Calculated properties

formula & space group & case & functional & Δz above the unrelaxed top layer of the terrace [Å] & shortest B-Cu interatomic distance [Å] \\
\hline
Cu & No. 225 & adsorbed B* on the (111) facet, unreconstructed vicinal (557) surface, close-packed A-type steps (square microfacet), terrace width 12.4 Å, one B per 7.6 Å of step length, B at a mid-terrace fcc hollow site, bound to 3 terrace Cu atoms & PBEsol & 1.14 & 1.91 \\